At the DFT (PBEsol) level, Ge2 N4 Si1 (R3m) (+4.5% equibiaxial strain in (11-20), other strain components zero) shows a mean distance to the nearest neighbour of 1.925 Å, a shortest distance from Ge to its first shell of neighbours of 1.923 Å and a longest distance from Ge to its first shell of neighbours of 2.100 Å.
According to DFT (PBEsol), Sc2In2GaN5 (R3m) (+1% biaxial strain in the (0001) plane, other dimensions held) has a mean distance to the nearest neighbour of 2.247 Å, a shortest distance from N to its first shell of neighbours of 2.190 Å and a longest distance from N to its first shell of neighbours of 2.333 Å.
According to DFT (PBEsol), GeHf3O8 (C2) (+2.25% shear strain between [001] and [010]) has a mean distance to the nearest neighbour of 1.851 Å, a shortest distance from O to its first shell of neighbours of 1.745 Å and a longest distance from O to its first shell of neighbours of 1.943 Å.
According to DFT (PBE), zinc silicon nitride (P3m1) (+3% equibiaxial strain in (11-20), other strain components zero) has a mean distance to the nearest neighbour of 1.811 Å, a shortest distance from Zn to its first shell of neighbours of 1.979 Å and a longest distance from Zn to its first shell of neighbours of 2.250 Å.